DFT results

Task: estimate the MACE-MPA-0 (machine-learned potential) result for AgNi2S4 (P2/m) (remark: without LO-TO splitting).
Answer: highest Γ-point phonon frequency 370 cm⁻¹

Task: estimate the PET-OMAD-S (machine-learned potential) result for AgZnGaS3 (Cm) (remark: without LO-TO splitting).
Answer: highest Γ-point phonon frequency 377 cm⁻¹

Task: estimate the PET-OMAD-S (machine-learned potential) result for Ag3BiGa2Se6 (C2/m) (remark: without LO-TO splitting).
Answer: highest Γ-point phonon frequency 180 cm⁻¹

Task: estimate the DFT-PBEsol result for TiRuO3 (R-3m) (remark: without LO-TO splitting).
Answer: highest Γ-point phonon frequency 806 cm⁻¹

Q: What does r2SCAN+D3(BJ) give for C12H9NOS2 (P2_1/c) (remark: without LO-TO splitting)?
A: The highest Γ-point phonon frequency is 3267 cm⁻¹.

Q: What does rigid-ion Morse (force field) give for Al2Ba2O5 (P4/mmm) (remark: without LO-TO splitting)?
A: The highest Γ-point phonon frequency is 730 cm⁻¹.

Task: estimate the DFT-PBEsol result for C2CrMo (P-6m2) (remark: without LO-TO splitting).
Answer: highest Γ-point phonon frequency 727 cm⁻¹

Q: What does PET-OMat-S (machine-learned potential) give for Co4La3LuSn2 (Amm2) (remark: without LO-TO splitting)?
A: The highest Γ-point phonon frequency is 247 cm⁻¹.

Q: What does r2SCAN+D3(BJ) give for C7H7N5O2S (P-1) (under 1.5 GPa pressure) (remark: without LO-TO splitting)?
A: The highest Γ-point phonon frequency is 3592 cm⁻¹.

Task: estimate the PET-MAD-S 1.6 (machine-learned potential) result for Cu2Se4SnSr (I-42m) (remark: without LO-TO splitting).
Answer: highest Γ-point phonon frequency 239 cm⁻¹

Task: estimate the DFT-PBEsol result for a sheet of K2O (remark: without LO-TO splitting).
Answer: highest Γ-point phonon frequency 298 cm⁻¹

Q: What does DFT-PBEsol give for AgCr4S8Zn (F-43m) (remark: without LO-TO splitting)?
A: The highest Γ-point phonon frequency is 400 cm⁻¹.